Compound; Space group; System; Functional; Remark; Result
titanium trialuminide; I4/mmm; random distribution of Ti on the Al sublattice, D022 (TiAl3-type), site fraction 6.2 per 100, equivalent to 8% of Al sites, ferromagnetic initial spin configuration; LDA on PBEsol geometries; relaxed without spin; "average local moment magnitude 0.00 Bohr magnetons; largest absolute magnetic moment on any atom 0.00 Bohr magnetons"
nickel monoaluminide; Pm-3m; random distribution of Ta on the Al sublattice, starting from ferromagnetic order, with defects on 24% of aluminum positions, or 11.8 out of 100 sites in the crystal; r²SCAN on PBEsol geometries; this functional tends to overestimate metals' moments; "average local moment magnitude 0.01 Bohr magnetons; largest absolute magnetic moment on any atom 0.62 Bohr magnetons"
amorphous Ni2Si; -; melt-quenched, begun with parallel moments; LDA on PBEsol geometries; a learned potential made the glass; "average absolute local moment 0.00 Bohr magnetons; maximum absolute atomic magnetic moment 0.00 Bohr magnetons"
moly disilicide; I4/mmm; disorder due to antisite defects, LRO parameter η = 0.50 (η = 1 perfectly ordered, η = 0 random), spins initialized parallel; LDA on PBEsol geometries; "the lattice partly rebuilt itself on relaxing; a cell changed shape, which a film might not allow; relaxed without spin"; "average local moment magnitude 0.00 Bohr magnetons; largest absolute magnetic moment on any atom 0.00 Bohr magnetons"